| Formula | Symmetry | Theory | Remark | Conduction-band effective mass [m₀] |
|---|---|---|---|---|
| CaLaZnSbO6 | Cm | HSE06 | - | 0.42 |
| Rb4HI3 | Pm-3m | PBEsol | - | 0.56 |
| monoclinic Mg₂Hf₂GeO₈ | C2, #5 | mBEEF | - | 0.84 |
| trigonal Ca₃SeTe₂ | P3̄m1, #164 | PBEsol | - | 0.34 |
| monoclinic RbCsI₂S₆ | Pm, #6 | LAK | - | 0.55 |
| monoclinic RbKSe₅ | Cm, #8 | PBEsol | - | 0.32 |
| orthorhombic MgPtO₃ | Cmcm, #63 | r²SCAN | doubtful | 1.24 |
| triclinic Al₂Sn₄O₁₁ | P1̄, #2 | SCAN+rVV10 | - | 0.28 |
| tetragonal Cu₂CdI₄ | P4̄2m, #111 | PBEsol | - | 0.19 |
| rhombohedral La₂AlGaO₆ | R3̄, #148 | r²SCAN | - | 1.20 |
| CaMgZnWO6 | R3 | r2SCAN+D3(BJ) | - | 2.03 |
| trigonal SrV₂PdSe₈ | P3̄, #147 | r²SCAN | - | 0.58 |
| tetragonal LuScCu₂O₂Te₂ | P4mm, #99 | r²SCAN | - | 1.44 |
| orthorhombic NbV₂Mn₃Al₆ | Imm2, #44 | LAK | - | 0.58 |
| CaPtWO6 | P312 | r²SCAN | doubtful | 3.52 |
| BeMg2Zn2Te5 | R3m | r²SCAN | - | 0.17 |
| monoclinic PbLa₂TiO₆ | P2₁/c, #14 | r²SCAN | - | 0.81 |
| monoclinic LuScCF₂ | C2/m, #12 | HSE06+D3(BJ) | - | 0.61 |
| rhombohedral Cd₃Mg₂S₄Se | R3m, #160 | PBEsol | - | 0.15 |
| hexagonal phosphorus(III) chloride | P6₃, #173 | HLE17 | doubtful | 3.30 |
| Rb2KTeH | P4/mmm | LDA | - | 0.42 |
| trigonal RbSnInBr₆ | P312, #149 | optPBE-vdW | - | 0.82 |
| tetragonal KNaCdS₂ | I4̄m2, #119 | HSE06 | - | 0.26 |
| tetragonal AgAlSiO₄ | I4̄, #82 | SCAN | - | 0.46 |